DFT results

transition-state theory on rev-vdW-DF2//r²SCAN+rVV10 gives bis(2,4-dimethylpentadienyl)ruthenium adsorbed on a full inhibitor layer of bis(dimethylamino)dimethylsilane (bound by SiMe2(NMe2)2 + H* → SiC4H12N* + C2H7N; 2.1 per nm²) on a-SiO$_{2}$ slab with 4.1 surface OH per nm² (1.45 nm² supercell, gas pressure 10 Pa) (remark: not checked against measurements; one patch of a glass that a learned potential made; the slab has a lower form; with estimated vibrations) a lg θ$_{eq}$ for molecular adsorption at 250 °C, with no reactions considered of -8.0.